Calculations on VMoAs₂ [P6̄m2, no. 187] with LDA (remark: doubtful: it includes the strain energy of another functional's geometry) yield a ΔHf of -0.14 eV per atom.